DFT results

[DFT-HSE06] Na3ErCl6(010) surface in P21/c, No. 14, 7.3 Å film: EA = 2.83 eV
[AM05] FeGa4Al in I4/mcm: density of states within about 0.4 eV of the Fermi energy = 0.617 states/eV per atom, spin polarisation in the vicinity of the Fermi level = -9.36 %, maximum spin magnetic moment on a single atom = 0.289 Bohr magnetons
[HSE12s] Ru2Si in Pnma, No. 62: density of states within about 0.4 eV of the Fermi energy = 0.506 states/eV per atom
[DFT (LDA)] Ta2W3Mo2 in C2/m, No. 12, neutral Mo on the W site (8-fold site), 28-atom cell, from the pure elements (remark: doubtful: it includes the strain energy of another functional's geometry): E_f = -0.03 eV